Computed values

r2SCAN + SOC gives electron carriers in ordered In0.25Al0.75Te in P63mc (remark: The undoped crystal's own electrons and holes change the coefficient by 10 μV/K or more up to 10¹⁸ per cm³ at 900 K, and the second set's often at heavier doping and lower temperature too. Those values hang on the gap, and on giving electrons and holes the same relaxation time. r2SCAN usually makes a gap too narrow. HSE06 gives these bands a gap of 1.27 eV) a Seebeck coefficient at 900 K (doping 1e+18 per cm³) of -624 μV/K, a Seebeck coefficient at 900 K (doping 1e+19 per cm³) of -496 μV/K, a Seebeck coefficient at 900 K (doping 1e+20 per cm³) of -302 μV/K and a Seebeck coefficient at 900 K (doping 1e+21 per cm³) of -126 μV/K.